{"compound": "CsCdP₃O₆", "space_group": "R3", "method": "MACE-MPA-0+D3(BJ) (machine-learned potential)", "remark": "without LO-TO splitting", "maximum zone-center phonon frequency (no LO-TO splitting) [1/cm]": 1024}